Simulation summary

Formula & System & Method & Remark & Nuclear quadrupole coupling constant C_Q of ¹⁷O [MHz] \\
\hline
amorphous-phase InGaZnO4 & O atom (bonded to 1 In and 2 Ga; to 1 In, 2 Ga and 1 Zn without the defect; 2.53 Å from the defect) at an O vacancy holding one H (charge +1; as H on metal; the missing O was bonded to 1 In, 1 Ga and 1 Zn; nearest metals Zn at 1.9 Å, Ga at 2.0 Å, In at 2.2 Å, Ga at 2.6 Å and Ga at 2.9 Å) & HSE06 on r2SCAN geometries & such values missed their lab check; a learned potential made the glass & 5.15 \\